DFT results

| Formula | Space group | Theory | Result |
|---|---|---|---|
| C9H14Br2O2 | No. 2 | r²SCAN+rVV10 | 45 component of the elastic stiffness tensor in Voigt notation 0.1 GPa; 46 component of the elastic stiffness tensor in Voigt notation 0.3 GPa; 56 component of the elastic stiffness tensor in Voigt notation -1.3 GPa |
| CrWO4 | No. 65 | r²SCAN+U | 44 component of the elastic stiffness tensor in Voigt notation 117 GPa; 55 component of the elastic stiffness tensor in Voigt notation 152 GPa; 66 component of the elastic stiffness tensor in Voigt notation 52.6 GPa |
| C20H24Mo2N2O8 | No. 2 | r²SCAN+rVV10 | 45 component of the elastic stiffness tensor in Voigt notation -6.4 GPa; 46 component of the elastic stiffness tensor in Voigt notation -7.2 GPa; 56 component of the elastic stiffness tensor in Voigt notation 5.1 GPa |
| LaCo3O6 | C2/m | r²SCAN+U | 11 component of the elastic stiffness tensor in Voigt notation 333 GPa; 12 component of the elastic stiffness tensor in Voigt notation 90.4 GPa; 13 component of the elastic stiffness tensor in Voigt notation 85.0 GPa; 22 component of the elastic stiffness tensor in Voigt notation 335 GPa; 23 component of the elastic stiffness tensor in Voigt notation 87.9 GPa; 33 component of the elastic stiffness tensor in Voigt notation 277 GPa |